Calculated properties

When the (1 0 1) face of iron(II) oxide (FeO) [C2/c, #15] is calculated with r2SCAN meta-GGA, the specific surface energy is 0.45 J m⁻². When Ag2MgSiTe4 [I-42m] is calculated with DD-r²SCANH with spin-orbit coupling, the theoretical bandgap energy is 1.43 eV. When the Al2SiS (1 0 2) surface [I-42d, #122] is calculated with r²SCAN+rVV10, the specific surface energy is 1.00 J m⁻². We ran r2SCAN meta-GGA on Fe5Ni7 intermetallic [C2/m, #12] and found that its G is 67 GPa and its Young's modulus (Y) is 181 GPa.